o-Hf0.5Zr0.5O2(100) on a-SiO2, O atom (bonded to 1 Si at 1.62 Å, 1 Zr at 2.17 Å and 1 Hf at 2.45 Å; 2.9 Å from the defect's centre; 0.2 Å into the amorphous SiO2 from the interface) at an O vacancy with added Cl (charge +1; 0.6 Å into the orthorhombic Hf0.5Zr0.5O2 from the interface) in a stack
functional: HSE06 ΔSCF
remark: atoms' shifts narrowly missed their lab check; one small model of the interface; the alloy is an ordered stand-in; includes this model's interface dipole
O 1s core-level shift from the average line within undefected orthorhombic-phase Hf0.5Zr0.5O2: 0.82 eV

amorphous Ga-Zn oxide (Ga:Zn = 2:1), O atom (neighbours Ga at 1.93 Å (which has 4 O), Ga at 2.01 Å (4 O), Zn at 2.10 Å (4 O), Zn at 2.12 Å (4 O); 2.54 Å from the defect) at an O vacancy (charge +2; the missing O was bonded to 2 Ga and 1 Zn; nearest metals Ga at 2.0 Å, Ga at 2.4 Å, Zn at 2.9 Å, Ga at 3.0 Å and Zn at 3.7 Å)
functional: r²SCAN ΔSCF
remark: not checked against measurements; a learned potential made the glass; includes a lasting rearrangement of the glass; without the cell's charged background, about 0.2 eV higher per unit of positive charge
O 1s chemical shift in binding energy, referenced to the average of all O sites in the defect-free film: 1.11 eV